Calculated properties

transition-state theory on rev-vdW-DF2//r2SCAN+rVV10 (no better than guessing on published processes) run on bare W(110) vs. amorphous Si3N4, NH2 and NH densities 4.3 and 4.3 nm⁻², initial uptake of tetrakis(dimethylamido)hafnium after the inhibitor 3-hexyne (100 Pa; a full layer wherever it stays), precursor at 10 Pa (remark: this method missed its lab check on sticking probabilities; first steps on ideal surfaces, not a film's selectivity; one patch of a glass that a learned potential made; the slab has a lower form; this approach missed its lab check on selectivity; uptake on W(110) is rough) finished: log10 of the uptake rate ratio of W(110) to Si3N4 at 150 °C = -20.2, log10 of the uptake rate ratio of W(110) to Si3N4 at 250 °C = -16.3, log10 of the uptake rate ratio of W(110) to Si3N4 at 350 °C = -13.7